Calculated properties

formula	system	method	remark	host-band free-carrier density normalised to the dopant density
InP (F-43m) with Ga on 3.12% of the In sites (6.1×10²⁰ cm⁻³)	periodic array of neutral dopants, at the undoped r2SCAN+rVV10 lattice, no spin-orbit coupling	TASK on r2SCAN geometries	not checked against measurements	0.00
GaAlAs2 (P-4m2) with C on 6.25% of the Al sites (6.8×10²⁰ cm⁻³)	ordered alloy, periodic array of neutral dopants, at the undoped r2SCAN lattice, no spin-orbit coupling	LAK on r2SCAN geometries	not checked against measurements; one dopant per cell can't show mixed charge states	0.00
heavily O-doped 4H-SiC (P6_3mc) with 6.25% substitution on the Si sublattice (3.0×10²¹ cm⁻³)	periodic array of neutral dopants, site beside 4 C (quasi-cubic), at the undoped r2SCAN lattice, site symmetry m, no spin-orbit coupling	LAK on r2SCAN geometries	not checked against measurements; the structure may be peculiar to so small a cell; another form is close in energy, and other methods may prefer it; one dopant per cell can't show mixed charge states	0.00
thallium-doped 3C-SiC (F-43m) with [Tl_C] = 7.6×10²⁰ cm⁻³ (1.56% of that sublattice)	periodic array of neutral dopants, at the undoped r2SCAN lattice, no spin-orbit coupling	TASK on r2SCAN geometries	not checked against measurements; one dopant per cell can't show mixed charge states	0.00
monoclinic β polymorph of Ga2O3 (C2/m) with Ga-site V doping (site fraction 8.33%, dopant density 3.2×10²¹/cm³)	periodic array of neutral dopants, site beside 6 O, at the undoped r2SCAN lattice, no spin-orbit coupling	HSE06 on r2SCAN geometries	not checked against measurements; one dopant per cell can't show mixed charge states	0.00
hexagonal 2H-WSe2 (P63/mmc) with Se sites 1% occupied by Te (3.2×10²⁰ dopants/cm³)	bulk layered crystal, periodic array of neutral dopants, at the undoped r2SCAN+rVV10 lattice, no spin-orbit coupling	LAK on r2SCAN+rVV10 geometries	not checked against measurements	0.00
heavily doped InGaZnO4 (R3m) in which 1.4×10²¹ lead atoms per cm³ replace 11.1% of the indium atoms	crystal with Ga and Zn in separate layers, periodic array of neutral dopants, at the undoped r2SCAN lattice, no spin-orbit coupling	HSE06 on r2SCAN geometries	not checked against measurements; one dopant per cell can't show mixed charge states	0.00